Computed values

Formula; Space group; Functional; ρ [g/cm^3]; ΔE vs. competing phases [meV atom⁻¹]; E_coh [eV per atom]; Density of states at the Fermi level [per eV per atom]
FeCo3Ge; Cmcm; r2SCAN; 8.86; 36; 4.66; 0.50
Th2Mn2C3; C2/m; r2SCAN; 9.73; 74; 6.15; 0.35
Cu4Au3Al2; P-1; r2SCAN; 11.75; 25; 3.87; 0.29
Ba3Rh3Tl; Cmcm; r2SCAN; 7.94; 15; 3.79; 0.57